{"formula": "cyclo[C(CHC)CHCHCHCH](ads) → CHCHCHCHCCHC(ads) on Ru(10-11)", "xc": "rev-vdW-DF2", "C–C distance at the transition state (breaking bond) [Å]": 1.87, "abs(ν_imag) at the TS, rigid slab [1/cm]": 474, "net charge on the adsorbate at the saddle point (Bader partitioning) [e]": -1.16, "zero-point energy contribution to the forward activation barrier [eV]": -0.12}
{"formula": "dissociation step *CH2CO → *CH2 + *CO on the (211) facet of Rh", "xc": "rev-vdW-DF2", "C–C distance at the transition state (breaking bond) [Å]": 1.77, "abs(ν_imag) at the TS, rigid slab [1/cm]": 396, "net charge on the adsorbate at the saddle point (Bader partitioning) [e]": -0.27, "zero-point energy contribution to the forward activation barrier [eV]": -0.04}